Simulation summary

DFT (r2SCAN) run on Ti2FeSb2 (P-6m2, no. 187) (remark: the magnetic order is undecided) finished: largest atomic magnetic moment = 2.07 Bohr magnetons, volume magnetization μ0M = 0.00 T, abs(P(EF)) = 0.00 %, energy by which FM order is favored over the best competing order = -4 meV per magnetic atom
DFT (r2SCAN) run on ZrTi3Fe4Sb4 (P-43m, no. 215) finished: largest atomic magnetic moment = 1.99 Bohr magnetons, volume magnetization μ0M = 0.21 T, abs(P(EF)) = 96 %